compound, space group, case, theory, formation enthalpy [eV]
CaMg3Bi3, R-3, "neutral point defect Ca_{Mg}, supercell size: 28 atoms, reference: pure elements", SevenNet-l3i5 (machine-learned potential), -0.59